DFT-HSE06 predicts that Ge on Ga's site with added H near the interface of SiO2 on the polar faces of GaN (3.2 Å into the GaN from interface 1, the Ga face, (0001), of GaN against SiO2) (remark: one site in one model; one charge is only metastable; this method missed its lab check) has an energy of the +1/0 transition level relative to the valence-band edge of GaN of 3.25 eV.